DFT results

| formula | method | remark | result |
|---|---|---|---|
| Er3Si5–BAs (001) interface | r2SCAN with HSE06 band edges | this method failed a lab check: a barrier's change between two contacts on one III–V crystal; this method failed a lab check: a barrier's change between two nitrides or other such compounds on Si or Ge; 4f levels left out | electron barrier 1.25 eV; hole barrier 0.507 eV |
| cubic Na (110)/cubic Cs (110) | r2SCAN+rVV10 | - | work of separation 0.313 J/m²; shortest distance across 4.05 Å; contact potential 0.791 eV |
| Imma MgB7(001) on Pmc21 AlGaN2(010) [wurtzite (10-10)] | r2SCAN+rVV10 | - | work of separation 2.56 J/m²; shortest distance across 1.46 Å; interface dipole 0.130 eV |
| I41/amd Sn(110) on R-3m KPrTe2(0001) | r2SCAN+rVV10 | this method failed a lab check: work of separation | work of separation 0.284 J/m² |
| cubic InP (110) on monoclinic Ba2ZnO3 (010) | r2SCAN+rVV10 with HSE06 band edges | - | valence offset (film less substrate) 0.197 eV; conduction offset (film less substrate) -2.89 eV |
| P63/mmc NiSb(0001) on Pn-3m Cu2O(111) | r2SCAN+rVV10 | - | shortest distance across 1.89 Å; interface dipole -0.199 eV |
| TiTe2/ML PtSe2 | r2SCAN+rVV10 | - | unrelaxed work of separation 0.292 J/m²; spacing 3.35 Å; work function of the contact 5.02 eV; change of vacuum level on adding the sheet 0.000532 eV |
| orthorhombic Ni2Si (001)/tetragonal Bi2MgO6 (101) | r2SCAN+rVV10 | - | shortest distance across 1.61 Å; interface dipole -1.17 eV |
| SnS2/In2Se3-oct vdW heterojunction | r2SCAN+rVV10 with HSE06 band edges | this method failed a lab check: barrier for holes | hole barrier from the lower sheet into the upper 0.487 eV |
| CaTiO3 (001) covered by Mo (110) | r2SCAN+rVV10 with HSE06 band edges | - | electron barrier 0.0409 eV |
| rhombohedral MgTiO3 (01-12) on tetragonal CuBSe2 (101), fit 2 | r2SCAN+rVV10 with HSE06 band edges | - | valence offset (film less substrate) -3.17 eV; conduction offset (film less substrate) -0.248 eV |
| tetragonal Ba2CaWO6 (112) on tetragonal CuInSe2 (110) | r2SCAN+rVV10 with HSE06 band edges | - | valence offset (film less substrate) -2.82 eV; conduction offset (film less substrate) 0.684 eV |
| P63/mmc TiSe(10-10) on Im-3m W(100), fit 2 | r2SCAN+rVV10 | - | work of separation 3.61 J/m²; shortest distance across 2.52 Å; contact potential -0.297 eV |
| tetragonal Sn (100)/cubic NdHg (100), fit 3 | r2SCAN+rVV10 | - | work of separation 2.26 J/m²; shortest distance across 3.05 Å; contact potential 0.892 eV |
| MoSi2N4 on HfS2 | HSE06 with r2SCAN's spin-orbit shift | - | theoretical lower sheet's gap 2.01 eV; theoretical upper sheet's gap 2.40 eV |
| cubic NiAl (110)/orthorhombic TiSi (001) | r2SCAN+rVV10 | - | work of separation 2.84 J/m²; shortest distance across 2.22 Å; contact potential 0.956 eV |